DFT results

Formula & Symmetry & Theory & Result \\
\hline
KNdW$_{2}$O$_{8}$ & No. 12 & DFT-r2SCAN & electron density of states mass 4.1 m_e; effective density of conduction states at 300 K 2.1e+20 per cm³; distance to the next conduction band 0.00 eV; hole mass 5.6 m_e; hole density of states mass 7.6 m_e; effective density of valence states at 300 K 5.3e+20 per cm³ \\
ordered VI$_{0.5}$Br$_{2.5}$ & No. 1 & r2SCAN+U+rVV10 & electron density of states mass 19 m_e; effective density of conduction states at 300 K 2.2e+21 per cm³; distance to the next conduction band of its spin 0.01 eV; hole mass 4.7 m_e; hole density of states mass 6.9 m_e; effective density of valence states at 300 K 4.6e+20 per cm³ \\
tetragonal RbK2ZnH5 & I4/mcm & DFT-r2SCAN & electron density of states mass 1.7 m_e; effective density of conduction states at 300 K 5.6e+19 per cm³; distance to the next conduction band 0.00 eV; hole mass 1.7 m_e; hole density of states mass 1.8 m_e; effective density of valence states at 300 K 5.9e+19 per cm³ \\
BaGeS$_{3}$ & No. 14 & r2SCAN+rVV10 & electron density of states mass 3.2 m_e; effective density of conduction states at 300 K 1.4e+20 per cm³; distance to the next conduction band 0.04 eV; hole mass 1.5 m_e; hole density of states mass 3.4 m_e; effective density of valence states at 300 K 1.6e+20 per cm³ \\
NaSr$_{2}$CeS$_{4}$ & No. 10 & r2SCAN+rVV10 & electron density of states mass 0.78 m_e; effective density of conduction states at 300 K 1.7e+19 per cm³; distance to the next conduction band of its spin 0.48 eV; hole density of states mass 30 m_e; effective density of valence states at 300 K 4.1e+21 per cm³; distance to the next valence band of its spin 1.56 eV \\
C$_{19}$H$_{15}$N$_{3}$O & No. 2 & r2SCAN+rVV10 & electron density of states mass 3.1 m_e; effective density of conduction states at 300 K 1.4e+20 per cm³; distance to the next conduction band 0.22 eV; hole mass 16 m_e; hole density of states mass 11 m_e; effective density of valence states at 300 K 9.6e+20 per cm³ \\
Cs$_{3}$La$_{2}$YTe$_{6}$ & No. 12 & r2SCAN+rVV10 & electron density of states mass 1.3 m_e; effective density of conduction states at 300 K 3.8e+19 per cm³; distance to the next conduction band 0.24 eV; hole mass 0.75 m_e; hole density of states mass 1.4 m_e; effective density of valence states at 300 K 4e+19 per cm³ \\
BiInTa2O8 & P-1 & DFT-r2SCAN & electron density of states mass 5.9 m_e; effective density of conduction states at 300 K 3.6e+20 per cm³; distance to the next conduction band 0.05 eV; hole mass 6.1 m_e; hole density of states mass 10 m_e; effective density of valence states at 300 K 7.9e+20 per cm³ \\
KCd$_{2}$Zn$_{2}$P$_{3}$ & No. 166 & DFT-r2SCAN & electron density of states mass 0.12 m_e; effective density of conduction states at 300 K 1.1e+18 per cm³; distance to the next conduction band 0.70 eV; hole mass 0.62 m_e; hole density of states mass 1.6 m_e; effective density of valence states at 300 K 5.2e+19 per cm³ \\
ZnTa$_{4}$Te$_{4}$Se$_{4}$ & No. 216 & r2SCAN+rVV10 & electron density of states mass 2.9 m_e; effective density of conduction states at 300 K 1.2e+20 per cm³; distance to the next conduction band 0.20 eV; hole mass 0.67 m_e; hole density of states mass 1.5 m_e; effective density of valence states at 300 K 4.8e+19 per cm³ \\
BeSnSb$_{2}$ & No. 122 & r2SCAN+rVV10 & electron density of states mass 0.48 m_e; effective density of conduction states at 300 K 8.4e+18 per cm³; distance to the next conduction band 0.00 eV; hole mass 0.24 m_e; hole density of states mass 0.58 m_e; effective density of valence states at 300 K 1.1e+19 per cm³ \\
NaAgZrS$_{3}$ & No. 11 & DFT-r2SCAN & electron density of states mass 3.6 m_e; effective density of conduction states at 300 K 1.7e+20 per cm³; distance to the next conduction band 0.11 eV; hole mass 1.5 m_e; hole density of states mass 3.3 m_e; effective density of valence states at 300 K 1.5e+20 per cm³ \\
NH$_{4}$AgMoSe$_{4}$ & No. 1 & r2SCAN+rVV10 & electron density of states mass 2.7 m_e; effective density of conduction states at 300 K 1.1e+20 per cm³; distance to the next conduction band 0.06 eV; hole mass 1.1 m_e; hole density of states mass 1.5 m_e; effective density of valence states at 300 K 4.8e+19 per cm³ \\
KPr(SeO4)2 & P21/c & DFT-r2SCAN & electron density of states mass 0.65 m_e; effective density of conduction states at 300 K 1.3e+19 per cm³; distance to the next conduction band 0.67 eV; hole mass 13 m_e; hole density of states mass 8.9 m_e; effective density of valence states at 300 K 6.7e+20 per cm³ \\
Rb$_{4}$Np$_{3}$PuS$_{8}$ & No. 166 & r2SCAN+rVV10 & electron density of states mass 7.6 m_e; effective density of conduction states at 300 K 5.3e+20 per cm³; distance to the next conduction band of its spin 0.01 eV; distance to the conduction bottom of the other spin 0.45 eV; hole mass 1.4 m_e; hole density of states mass 3.0 m_e \\
PbPaBr6 & R-3 & r2SCAN+rVV10 & electron density of states mass 4.3 m_e; effective density of conduction states at 300 K 2.2e+20 per cm³; distance to the next conduction band of its spin 0.01 eV; distance to the conduction bottom of the other spin 0.44 eV; hole density of states mass 25 m_e; effective density of valence states at 300 K 3.2e+21 per cm³ \\
C$_{3}$H$_{9}$AsN$_{6}$O$_{4}$ & No. 2 & r2SCAN+rVV10 & electron density of states mass 1.2 m_e; effective density of conduction states at 300 K 3.2e+19 per cm³; distance to the next conduction band 0.05 eV; hole mass 11 m_e; hole density of states mass 10 m_e; effective density of valence states at 300 K 8.4e+20 per cm³ \\
Li$_{2}$TlAsBr$_{6}$ & No. 148 & r2SCAN+rVV10 & electron density of states mass 2.1 m_e; effective density of conduction states at 300 K 7.4e+19 per cm³; distance to the next conduction band 0.14 eV; hole mass 0.58 m_e; hole density of states mass 0.55 m_e; effective density of valence states at 300 K 1e+19 per cm³ \\
BaAu$_{2}$GeTe$_{2}$Se$_{2}$ & No. 5 & r2SCAN+rVV10 & electron density of states mass 0.94 m_e; effective density of conduction states at 300 K 2.3e+19 per cm³; distance to the next conduction band 1.60 eV; hole mass 0.76 m_e; hole density of states mass 1.3 m_e; effective density of valence states at 300 K 3.7e+19 per cm³ \\
K$_{2}$C$_{4}$O$_{2}$S$_{2}$·2H$_{2}$O & No. 14 & r2SCAN+rVV10 & electron density of states mass 2.1 m_e; effective density of conduction states at 300 K 7.5e+19 per cm³; distance to the next conduction band 0.32 eV; hole mass 0.91 m_e; hole density of states mass 1.6 m_e; effective density of valence states at 300 K 4.9e+19 per cm³ \\
nadorite (PbSbO$_{2}$Cl) & - & DFT-r2SCAN & electron density of states mass 0.34 m_e; effective density of conduction states at 300 K 5.1e+18 per cm³; distance to the next conduction band 0.53 eV; hole mass 1.7 m_e; hole density of states mass 3.2 m_e; effective density of valence states at 300 K 1.4e+20 per cm³ \\
ordered Y$_{2}$Se$_{0.5}$S$_{2.5}$ & No. 71 & r2SCAN+rVV10 & electron density of states mass 1.0 m_e; effective density of conduction states at 300 K 2.5e+19 per cm³; distance to the next conduction band 2.30 eV; hole mass 0.67 m_e; hole density of states mass 1.5 m_e; effective density of valence states at 300 K 4.4e+19 per cm³ \\
Cs$_{2}$PbZnBr$_{6}$ & No. 225 & r2SCAN+rVV10 & electron density of states mass 0.69 m_e; effective density of conduction states at 300 K 1.5e+19 per cm³; distance to the next conduction band 2.59 eV; hole mass 0.64 m_e; hole density of states mass 2.0 m_e; effective density of valence states at 300 K 6.9e+19 per cm³ \\
K2TcI6 & P21/c & r2SCAN+rVV10 & electron density of states mass 2.4 m_e; effective density of conduction states at 300 K 9.4e+19 per cm³; distance to the next conduction band of its spin 0.06 eV; hole mass 3.2 m_e; hole density of states mass 6.5 m_e; effective density of valence states at 300 K 4.2e+20 per cm³ \\
NaSm(SeO$_{3}$)(SeO$_{4}$) & No. 14 & DFT-r2SCAN & electron density of states mass 2.4 m_e; effective density of conduction states at 300 K 9.3e+19 per cm³; distance to the next conduction band 0.26 eV; hole mass 5.7 m_e; hole density of states mass 4.8 m_e; effective density of valence states at 300 K 2.6e+20 per cm³ \\
Ba3Mn2TiO9 & P63/mmc & r2SCAN+U & electron density of states mass 13 m_e; effective density of conduction states at 300 K 1.2e+21 per cm³; distance to the next conduction band of its spin 0.00 eV; hole mass 2.1 m_e; hole density of states mass 1.9 m_e; effective density of valence states at 300 K 6.5e+19 per cm³ \\
PbHf(AsO$_{4}$)$_{2}$ & No. 12 & DFT-r2SCAN & electron density of states mass 0.75 m_e; effective density of conduction states at 300 K 1.6e+19 per cm³; distance to the next conduction band 0.78 eV; hole mass 1.8 m_e; hole density of states mass 3.0 m_e; effective density of valence states at 300 K 1.3e+20 per cm³ \\
K$_{3}$YAc$_{2}$O$_{6}$ & No. 12 & DFT-r2SCAN & electron density of states mass 0.45 m_e; effective density of conduction states at 300 K 7.7e+18 per cm³; distance to the next conduction band 1.07 eV; hole mass 3.5 m_e; hole density of states mass 12 m_e; effective density of valence states at 300 K 9.8e+20 per cm³ \\
AgCuP$_{2}$O$_{6}$ & No. 15 & DFT-r2SCAN & electron density of states mass 0.65 m_e; effective density of conduction states at 300 K 1.3e+19 per cm³; distance to the next conduction band 1.83 eV; hole mass 18 m_e; hole density of states mass 18 m_e; effective density of valence states at 300 K 1.9e+21 per cm³ \\
Cs2ZnGeS4 & Fddd & r2SCAN+rVV10 & electron density of states mass 0.57 m_e; effective density of conduction states at 300 K 1.1e+19 per cm³; distance to the next conduction band 0.58 eV; hole mass 3.5 m_e; hole density of states mass 9.1 m_e; effective density of valence states at 300 K 6.8e+20 per cm³ \\
RbCd$_{2}$GaO$_{4}$ & No. 121 & DFT-r2SCAN & electron density of states mass 0.22 m_e; effective density of conduction states at 300 K 2.5e+18 per cm³; distance to the next conduction band 4.62 eV; hole mass 1.9 m_e; hole density of states mass 4.8 m_e; effective density of valence states at 300 K 2.6e+20 per cm³ \\
RbMgScBr$_{6}$ & No. 163 & r2SCAN+rVV10 & electron density of states mass 9.9 m_e; effective density of conduction states at 300 K 7.8e+20 per cm³; distance to the next conduction band 0.00 eV; hole mass 3.7 m_e; hole density of states mass 9.4 m_e; effective density of valence states at 300 K 7.2e+20 per cm³ \\